Computed values

| compound | space group | system | functional | remark | result |
|---|---|---|---|---|---|
| monoclinic aluminum niobium oxide AlNbO4 | P2/c | mobile holes (h⁺) | HSE06 + spin-orbit coupling | - | Seebeck coefficient at 900 K (doping 1e+18 per cm³) 844 μV/K; Seebeck coefficient at 900 K (doping 1e+19 per cm³) 646 μV/K; Seebeck coefficient at 900 K (doping 1e+20 per cm³) 448 μV/K; Seebeck coefficient at 900 K (doping 1e+21 per cm³) 254 μV/K |
| ScVO4 | P2/c | holes | HSE06 + spin-orbit coupling | - | Seebeck coefficient at 900 K (doping 1e+18 per cm³) 771 μV/K; Seebeck coefficient at 900 K (doping 1e+19 per cm³) 573 μV/K; Seebeck coefficient at 900 K (doping 1e+20 per cm³) 376 μV/K; Seebeck coefficient at 900 K (doping 1e+21 per cm³) 192 μV/K |
| monoclinic barium strontium calcium telluride Ba2SrCa3Te6 | C2/m | mobile electrons | HSE06 + spin-orbit coupling | - | Seebeck coefficient at 900 K (doping 1e+18 per cm³) -623 μV/K; Seebeck coefficient at 900 K (doping 1e+19 per cm³) -425 μV/K; Seebeck coefficient at 900 K (doping 1e+20 per cm³) -232 μV/K; Seebeck coefficient at 900 K (doping 1e+21 per cm³) -76 μV/K |
| monoclinic MgTiSiO5 | Cc | mobile electrons | r2SCAN + spin-orbit coupling | - | Seebeck coefficient at 900 K (doping 1e+18 per cm³) -853 μV/K; Seebeck coefficient at 900 K (doping 1e+19 per cm³) -655 μV/K; Seebeck coefficient at 900 K (doping 1e+20 per cm³) -457 μV/K; Seebeck coefficient at 900 K (doping 1e+21 per cm³) -263 μV/K |
| monoclinic hafnium selenide HfSe3 | P2_1/m | mobile holes (h⁺) | HSE06 + spin-orbit coupling | - | Seebeck coefficient at 900 K (doping 1e+18 per cm³) -75 μV/K; Seebeck coefficient at 900 K (doping 1e+19 per cm³) 400 μV/K; Seebeck coefficient at 900 K (doping 1e+20 per cm³) 250 μV/K; Seebeck coefficient at 900 K (doping 1e+21 per cm³) 102 μV/K |
| cubic tungsten oxide WO3 | Pm-3m | mobile holes (h⁺) | r2SCAN + spin-orbit coupling | The undoped crystal's own electrons and holes change the coefficient by 10 μV/K or more up to 10¹⁸ per cm³ at 600 K and up to 10²⁰ at 900 K, and the second set's often at heavier doping and lower temperature too. Those values, of which some even have their sign reversed, hang on the gap, and on giving electrons and holes the same relaxation time. r2SCAN usually makes a gap too narrow. HSE06 gives these bands a gap of 1.51 eV | Seebeck coefficient at 900 K (doping 1e+18 per cm³) -320 μV/K; Seebeck coefficient at 900 K (doping 1e+19 per cm³) 132 μV/K; Seebeck coefficient at 900 K (doping 1e+20 per cm³) 453 μV/K; Seebeck coefficient at 900 K (doping 1e+21 per cm³) 266 μV/K |
| monoclinic scandium niobium sulfide ScNbS4 | C2/m | mobile electrons | r2SCAN + spin-orbit coupling | The undoped crystal's own electrons and holes change the coefficient by 10 μV/K or more up to 10¹⁹ per cm³ at 300 K, up to 10²⁰ at 600 K and up to 10²⁰ at 900 K, and the second set's often at heavier doping and lower temperature too. Those values hang on the gap, and on giving electrons and holes the same relaxation time. r2SCAN usually makes a gap too narrow. HSE06 gives these bands a gap of 0.32 eV | Seebeck coefficient at 900 K (doping 1e+18 per cm³) -13 μV/K; Seebeck coefficient at 900 K (doping 1e+19 per cm³) -18 μV/K; Seebeck coefficient at 900 K (doping 1e+20 per cm³) -60 μV/K; Seebeck coefficient at 900 K (doping 1e+21 per cm³) -85 μV/K |
| hexagonal Rb3Sb | P6_3/mmc | mobile holes (h⁺) | r2SCAN + spin-orbit coupling | The undoped crystal's own electrons and holes change the coefficient by 10 μV/K or more up to 10¹⁹ per cm³ at 600 K and up to 10²⁰ at 900 K, and the second set's often at heavier doping and lower temperature too. Those values, of which some even have their sign reversed, hang on the gap, and on giving electrons and holes the same relaxation time. r2SCAN usually makes a gap too narrow. HSE06 gives these bands a gap of 0.59 eV | Seebeck coefficient at 900 K (doping 1e+18 per cm³) -215 μV/K; Seebeck coefficient at 900 K (doping 1e+19 per cm³) -215 μV/K; Seebeck coefficient at 900 K (doping 1e+20 per cm³) 173 μV/K; Seebeck coefficient at 900 K (doping 1e+21 per cm³) 207 μV/K |
| orthorhombic ytterbium cadmium antimonide Yb2CdSb2 | Cmc2_1 | mobile holes (h⁺) | r2SCAN + spin-orbit coupling | The undoped crystal's own electrons and holes change the coefficient by 10 μV/K or more up to 10²¹ per cm³ at 300 K, up to 10²¹ at 600 K and up to 10²¹ at 900 K, and the second set's often at heavier doping and lower temperature too. Those values, of which some even have their sign reversed, hang on the overlap, and on giving electrons and holes the same relaxation time. r2SCAN can close a real gap. HSE06 gives these bands no gap; The holes are so heavy that they may hop rather than move in bands, which the calculation assumes | Seebeck coefficient at 900 K (doping 1e+18 per cm³) -79 μV/K; Seebeck coefficient at 900 K (doping 1e+19 per cm³) -79 μV/K; Seebeck coefficient at 900 K (doping 1e+20 per cm³) -80 μV/K; Seebeck coefficient at 900 K (doping 1e+21 per cm³) -86 μV/K |
| Li2CdGeO4 | Pmn21 | electrons | HSE06 + spin-orbit coupling | - | Seebeck coefficient at 900 K (doping 1e+18 per cm³) -512 μV/K; Seebeck coefficient at 900 K (doping 1e+19 per cm³) -316 μV/K; Seebeck coefficient at 900 K (doping 1e+20 per cm³) -139 μV/K |
| orthorhombic lanthanum magnesium oxide La2MgO4 | Cmce | mobile electrons | HSE06 + spin-orbit coupling | - | Seebeck coefficient at 900 K (doping 1e+18 per cm³) -620 μV/K; Seebeck coefficient at 900 K (doping 1e+19 per cm³) -423 μV/K; Seebeck coefficient at 900 K (doping 1e+20 per cm³) -229 μV/K; Seebeck coefficient at 900 K (doping 1e+21 per cm³) -68 μV/K |
| orthorhombic tantalum platinum telluride TaPtTe5 | Cmcm | mobile holes (h⁺) | r2SCAN + spin-orbit coupling | The undoped crystal's own electrons and holes change the coefficient by 10 μV/K or more up to 10²¹ per cm³ at 300 K, up to 10²¹ at 600 K and up to 10²¹ at 900 K, and the second set's often at heavier doping and lower temperature too. Those values, of which some even have their sign reversed, hang on the overlap, and on giving electrons and holes the same relaxation time. r2SCAN can close a real gap | Seebeck coefficient at 900 K (doping 1e+18 per cm³) 9 μV/K; Seebeck coefficient at 900 K (doping 1e+19 per cm³) 9 μV/K; Seebeck coefficient at 900 K (doping 1e+20 per cm³) 9 μV/K; Seebeck coefficient at 900 K (doping 1e+21 per cm³) 1 μV/K |
| triclinic MgGe2O5 | P-1 | mobile holes (h⁺) | r2SCAN + spin-orbit coupling | - | Seebeck coefficient at 900 K (doping 1e+18 per cm³) 826 μV/K; Seebeck coefficient at 900 K (doping 1e+19 per cm³) 628 μV/K; Seebeck coefficient at 900 K (doping 1e+20 per cm³) 430 μV/K; Seebeck coefficient at 900 K (doping 1e+21 per cm³) 234 μV/K |
| trigonal indium selenide In2Se3 | P-3m1 | mobile holes (h⁺) | r2SCAN + spin-orbit coupling | The undoped crystal's own electrons and holes change the coefficient by 10 μV/K or more up to 10¹⁸ per cm³ at 300 K, up to 10²⁰ at 600 K and up to 10²⁰ at 900 K, and the second set's often at heavier doping and lower temperature too. Those values, of which some even have their sign reversed, hang on the gap, and on giving electrons and holes the same relaxation time. r2SCAN usually makes a gap too narrow. HSE06 gives these bands a gap of 0.60 eV | Seebeck coefficient at 900 K (doping 1e+18 per cm³) -88 μV/K; Seebeck coefficient at 900 K (doping 1e+19 per cm³) -66 μV/K; Seebeck coefficient at 900 K (doping 1e+20 per cm³) 167 μV/K; Seebeck coefficient at 900 K (doping 1e+21 per cm³) 201 μV/K |
| cubic ordered CdTe0.75Se0.25 | P-43m | mobile holes (h⁺) | HSE06 + spin-orbit coupling | - | Seebeck coefficient at 900 K (doping 1e+18 per cm³) 626 μV/K; Seebeck coefficient at 900 K (doping 1e+19 per cm³) 430 μV/K; Seebeck coefficient at 900 K (doping 1e+20 per cm³) 240 μV/K; Seebeck coefficient at 900 K (doping 1e+21 per cm³) 95 μV/K |
| orthorhombic BaLaAgTe2Se | Cmcm | mobile holes (h⁺) | HSE06 + spin-orbit coupling | - | Seebeck coefficient at 900 K (doping 1e+18 per cm³) 632 μV/K; Seebeck coefficient at 900 K (doping 1e+19 per cm³) 434 μV/K; Seebeck coefficient at 900 K (doping 1e+20 per cm³) 243 μV/K; Seebeck coefficient at 900 K (doping 1e+21 per cm³) 88 μV/K |
| tetragonal Sr(NH2)2 | I4_1/amd | mobile electrons | r2SCAN + spin-orbit coupling | - | Seebeck coefficient at 900 K (doping 1e+18 per cm³) -541 μV/K; Seebeck coefficient at 900 K (doping 1e+19 per cm³) -344 μV/K; Seebeck coefficient at 900 K (doping 1e+20 per cm³) -162 μV/K |
| Ca2MoO5 | C2 | holes | HSE06 + spin-orbit coupling | - | Seebeck coefficient at 900 K (doping 1e+18 per cm³) 803 μV/K; Seebeck coefficient at 900 K (doping 1e+19 per cm³) 605 μV/K; Seebeck coefficient at 900 K (doping 1e+20 per cm³) 407 μV/K; Seebeck coefficient at 900 K (doping 1e+21 per cm³) 210 μV/K |
| tetragonal Y2MoSiO8 | I-4 | mobile holes (h⁺) | r2SCAN + spin-orbit coupling | The holes are so heavy that they may hop rather than move in bands, which the calculation assumes | Seebeck coefficient at 900 K (doping 1e+18 per cm³) 890 μV/K; Seebeck coefficient at 900 K (doping 1e+19 per cm³) 692 μV/K; Seebeck coefficient at 900 K (doping 1e+20 per cm³) 494 μV/K; Seebeck coefficient at 900 K (doping 1e+21 per cm³) 294 μV/K |
| rhombohedral scandium iridium oxide Sc3IrO6 | R-3 | mobile electrons | r2SCAN + spin-orbit coupling | - | Seebeck coefficient at 900 K (doping 1e+18 per cm³) -827 μV/K; Seebeck coefficient at 900 K (doping 1e+19 per cm³) -629 μV/K; Seebeck coefficient at 900 K (doping 1e+20 per cm³) -430 μV/K; Seebeck coefficient at 900 K (doping 1e+21 per cm³) -230 μV/K |
| MgSnTeO6 | P321 | electrons | HSE06 + spin-orbit coupling | - | Seebeck coefficient at 900 K (doping 1e+18 per cm³) -498 μV/K; Seebeck coefficient at 900 K (doping 1e+19 per cm³) -303 μV/K; Seebeck coefficient at 900 K (doping 1e+20 per cm³) -129 μV/K |
| andalusite-type Al2GeO5 | - | mobile electrons | HSE06 + spin-orbit coupling | - | Seebeck coefficient at 900 K (doping 1e+18 per cm³) -524 μV/K; Seebeck coefficient at 900 K (doping 1e+19 per cm³) -328 μV/K; Seebeck coefficient at 900 K (doping 1e+20 per cm³) -148 μV/K |
| orthorhombic RbClO4 | - | mobile holes (h⁺) | HSE06 + spin-orbit coupling | The holes are so heavy that they may hop rather than move in bands, which the calculation assumes | Seebeck coefficient at 900 K (doping 1e+18 per cm³) 932 μV/K; Seebeck coefficient at 900 K (doping 1e+19 per cm³) 734 μV/K; Seebeck coefficient at 900 K (doping 1e+20 per cm³) 535 μV/K; Seebeck coefficient at 900 K (doping 1e+21 per cm³) 337 μV/K |
| orthorhombic barium magnesium silicide BaMgSi | Pnma | mobile holes (h⁺) | HSE06 + spin-orbit coupling | - | Seebeck coefficient at 900 K (doping 1e+18 per cm³) 43 μV/K; Seebeck coefficient at 900 K (doping 1e+19 per cm³) 147 μV/K; Seebeck coefficient at 900 K (doping 1e+20 per cm³) 258 μV/K; Seebeck coefficient at 900 K (doping 1e+21 per cm³) 97 μV/K |